rev-vdW-DF2 run on α-cristobalite SiO₂(101) surface with 4.9 single silanol groups per nm², band of the torsion of OH bonded to Si (one mode per cell) at the reacting site after the step O-H* + HfCp(NMe2)3 → O-Hf(NMe2)3* + CpH, 1.6 nm² cell (remark: such values missed their lab check in r2SCAN+rVV10; the product may have lower forms) finished: vibrational frequency in the harmonic approximation = 1008 cm-1